DFT results

r2SCAN predicts that BaHg2F8 in I422 has an EFG tensor eigenvalue Vzz for Hg of 22.6 ×10²¹ V/m² and a mercury electric field gradient (EFG) asymmetry parameter of 0.41.
r2SCAN+rVV10 gives La₈IrPt₃Te₄ in R3̄m an EFG tensor eigenvalue Vzz for Ir of -4.59 ×10²¹ V/m², an iridium electric field gradient (EFG) asymmetry parameter of 0.00, a size of the Ir NMR quadrupolar coupling CQ of 90.5 MHz, a frequency of the uppermost Ir NQR line of 45.2 MHz, an EFG tensor eigenvalue Vzz for Pt of -4.72 ×10²¹ V/m² and a platinum electric field gradient (EFG) asymmetry parameter of 0.62.
r2SCAN gives Ti₂AuN in Cmcm an EFG tensor eigenvalue Vzz for Au of 20.0 ×10²¹ V/m², a gold electric field gradient (EFG) asymmetry parameter of 0.06, a size of the Au NMR quadrupolar coupling CQ of 264 MHz and a frequency of the uppermost Au NQR line of 132 MHz.
r2SCAN+rVV10 predicts that RbTlAu2S2 in Amm2 has an EFG tensor eigenvalue Vzz for Au of -53.4 ×10²¹ V/m², a gold electric field gradient (EFG) asymmetry parameter of 0.08, a size of the Au NMR quadrupolar coupling CQ of 707 MHz and a frequency of the uppermost Au NQR line of 354 MHz.
r2SCAN gives Ba₈RhPdAu₂ in P2/m an EFG tensor eigenvalue Vzz for Au of 7.37 ×10²¹ V/m², a gold electric field gradient (EFG) asymmetry parameter of 0.44, a size of the Au NMR quadrupolar coupling CQ of 97.4 MHz and a frequency of the uppermost Au NQR line of 50.3 MHz.
r2SCAN+rVV10 predicts that K₂CaHgSb₂ in Ibam has an EFG tensor eigenvalue Vzz for Hg of -7.32 ×10²¹ V/m², a mercury electric field gradient (EFG) asymmetry parameter of 0.88, a size of the Hg NMR quadrupolar coupling CQ of 68.5 MHz and a frequency of the uppermost Hg NQR line of 38.4 MHz.
r2SCAN predicts that Sc₂PtAuGe₂ in P3m1 has an EFG tensor eigenvalue Vzz for Pt of 6.92 ×10²¹ V/m², a platinum electric field gradient (EFG) asymmetry parameter of 0.00, an EFG tensor eigenvalue Vzz for Au of 9.17 ×10²¹ V/m², a gold electric field gradient (EFG) asymmetry parameter of 0.00, a size of the Au NMR quadrupolar coupling CQ of 121 MHz and a frequency of the uppermost Au NQR line of 60.7 MHz.
r2SCAN+rVV10 gives Ba₂AuGaP in P2₁/m an EFG tensor eigenvalue Vzz for Au of 43.2 ×10²¹ V/m², a gold electric field gradient (EFG) asymmetry parameter of 0.80, a size of the Au NMR quadrupolar coupling CQ of 571 MHz and a frequency of the uppermost Au NQR line of 315 MHz.
r2SCAN gives Ni5Pt in P-62m an EFG tensor eigenvalue Vzz for Pt of 0.79 ×10²¹ V/m² and a platinum electric field gradient (EFG) asymmetry parameter of 0.00.
r2SCAN predicts that Sc₄Ag₃Au₂ in P3̄m1 has an EFG tensor eigenvalue Vzz for Au of 12.3 ×10²¹ V/m², a gold electric field gradient (EFG) asymmetry parameter of 0.00, a size of the Au NMR quadrupolar coupling CQ of 163 MHz and a frequency of the uppermost Au NQR line of 81.4 MHz.
r2SCAN predicts that Ba2MgAl in Cmcm has an EFG tensor eigenvalue Vzz for Ba of 4.27 ×10²¹ V/m², a barium electric field gradient (EFG) asymmetry parameter of 0.31, a size of the Ba NMR quadrupolar coupling CQ of 24.4 MHz, a frequency of the uppermost Ba NQR line of 12.4 MHz, an EFG tensor eigenvalue Vzz for Mg of -1.88 ×10²¹ V/m² and a magnesium electric field gradient (EFG) asymmetry parameter of 0.52.
r2SCAN predicts that LaRhAu in P2₁/c has an EFG tensor eigenvalue Vzz for Au of 24.3 ×10²¹ V/m², a gold electric field gradient (EFG) asymmetry parameter of 0.69, a size of the Au NMR quadrupolar coupling CQ of 322 MHz and a frequency of the uppermost Au NQR line of 173 MHz.